Simulation summary

Crystal  Space group  Functional  Total (electronic + ionic) dielectric constant
SnPb2BrF5  Cm, #8  r²SCAN+rVV10  42
SmBiV2O8  I4132  DFT-r2SCAN  48